First-principles data

Task: estimate the DFT (r2SCAN) result for YAgGa3 in I4mm.
Answer: interband imaginary permittivity ε″ at 0.5 eV 15, interband imaginary permittivity ε″ at 0.75 eV 39, interband imaginary permittivity ε″ at 1 eV 59, interband imaginary permittivity ε″ at 1.25 eV 26, interband imaginary permittivity ε″ at 1.5 eV 30 and interband imaginary permittivity ε″ at 2 eV 35

Task: estimate the DFT (r2SCAN) result for CaAu2Ga6 in P4/mmm.
Answer: interband imaginary permittivity ε″ at 3 eV 13 and interband imaginary permittivity ε″ at 5 eV 3.0

Q: What does DFT (r2SCAN) give for Ca2MgAu3Al4 in P-4m2?
A: The interband imaginary permittivity ε″ at 3 eV is 9.9 and the interband imaginary permittivity ε″ at 5 eV is 4.8.

Q: What does DFT (r2SCAN) give for Ba2Ag3GaAl4 in P-4m2?
A: The interband imaginary permittivity ε″ at 0.5 eV is 83, the interband imaginary permittivity ε″ at 0.75 eV is 44, the interband imaginary permittivity ε″ at 1 eV is 28, the interband imaginary permittivity ε″ at 1.25 eV is 21, the interband imaginary permittivity ε″ at 1.5 eV is 21 and the interband imaginary permittivity ε″ at 2 eV is 15.